Calculated properties

Calculations on a H interstitial defect (H_i) in zinc-blende SiGe (space group F-43m, no. 216) (an ordered alloy, charge +1, C3v symmetry, local vibrational mode: the highest of 3, an asymmetric Si-H-Ge stretch) with DFT (r2SCAN) (remark: rough, as the stretch pulls hard on its neighbours) yield a harmonic wavenumber of 2060 cm-1, a harmonic wavenumber (64-site cell, one k-point) of 2045 cm-1 and a harmonic wavenumber (D in place of the defect's H) of 1465 cm-1.

Calculations on a pair of neutral Na and Ag atoms in vacuum (most stable electronic state found, E = 0 for the dissociated atoms) with scalar-relativistic PBE0 (remark: not checked against measurements) yield an interaction energy (1.8 Å apart) of 1.896 eV, an interaction energy (2 Å apart) of 0.044 eV and an interaction energy (2.2 Å apart) of -0.843 eV.

With r²SCAN + Boltzmann transport with electron-phonon scattering, we obtain for LuAu2In (space group Fm-3m, no. 225) (remark: this method missed its lab check on Hall coefficients for a constant mean free path; may not be converged; the phonons aren't converged) an ordinary weak-field Hall coefficient at 295 K (negative if electron-like) of 0.133 ×10⁻¹⁰ m³/C and a phonon-limited Hall mobility at 295 K of 0.77 cm²/(V s).

Calculations on a C atom (bonded to 3 H and O; one of 3 alike) of gaseous trimethoxo(pentamethylcyclopentadienyl)titanium (Ti(C5Me5)(OMe)3) (one molecule in free space) with r²SCAN on r²SCAN+rVV10 geometries yield a Bader charge of C (ground state) of 0.57 e, a Bader charge of C (with the core hole, counting its charge) of -0.53 e and a range of the initial-state C 1s shifts over the like atoms (highest less lowest) of 0.42 eV.

With r²SCAN+rVV10, we obtain for an MFM capacitor at V = 0 (film: Pca21 Hf0.5Zr0.5O2 (001), both electrodes: W (110)) (8 cation planes thick, ordered alloy, bcc W strained to fit the film, abrupt single-domain model, polarization counted from cubic fluorite, with 1/2 O removed and 1/2 N added for each outermost cation at its top interface, at the top electrode) (remark: this method missed its lab check; includes any change in the interface's bonding) a change in the electron barrier on polarization switching (pointing away from the electrode minus toward it) of 0.45 eV, a change in the electron barrier on polarization switching (pointing away from the electrode minus toward it, scaled to a thick film) of 0.44 eV and an effective screening length of 0.036 Å.

With ωB97M-V//ωB97X-D3(BJ), we obtain for gaseous Si(vinyl)F (name: fluoro(vinyl)silicon) a Si 3p share of the extra electron's orbital in the relaxed anion of 64 %, a C 2p share of the extra electron's orbital in the relaxed anion of 30 % and a root-mean-square radius of the extra electron's orbital in the relaxed anion of 2.2 Å.

Calculations on the gas-phase dissociation ZnEt2(NCMe) → ZnEt2 + MeCN (NCMe: acetonitrile) with r²SCAN-D4//ωB97X-D3(BJ) (remark: not checked against measurements) yield a bond dissociation energy at 0 K of 0.22 eV.

Calculations on interstitial Cu at the intrinsic stacking fault on (111) in Si (space group Fd-3m) (charge +1, relative to its lowest site in the bulk) with HSE06 on r²SCAN geometries (VASP) (remark: not checked against measurements) yield a site energy (0.0 Å from the fault's middle, beside 6 Si) of 0.040 eV.